Formula; Symmetry; Case; Method; Remark; Result; measured
isolated slab with 6 metal-atom layers built from bulk ferroelectric Pca21 Hf0.5Zr0.5O2 in the (010) orientation; -; polar axis c, Hf and Zr in alternate planes, with 3 H2O taken up on each face per 27 Å² cell; one-shot HSE06 on r2SCAN+rVV10 orbitals and geometries; the same calculation in r2SCAN+rVV10 missed its lab check; E_surf (mean of both faces, relative to the crystal and free H2O at 0 K) -0.33 J/m²; -
t-ZrO2 (100) slab in vacuum (P42/nmc, 8 cation layers); -; indexed on a 3.6 × 3.6 × 5.2 Å cell, with 2 × (O replaced by 2 F) on each face per 37 Å² cell; PBEsol on r2SCAN+rVV10 geometries; "not checked against measurements; it may have no barrier to the lower form; only metastable"; "E_surf (mean of both faces, relative to the crystal and free HF and H2O at 0 K) -0.41 J/m²; E_form referenced to monoclinic P21/c bulk and free molecular HF and H2O at 0 K -40.7 meV per cation; abs. face-to-face vacuum-level offset 0.00 eV"; -
cobalt; Fm-3m, #225; (401) slab, unreconstructed, vicinal to (100); RPBE on rescaled PBEsol geometries; not checked against measurements; E_surf 2.35 J/m²; Co (Fm-3m): mean surface energy 2.282 J/m² (high temperature, near melting point)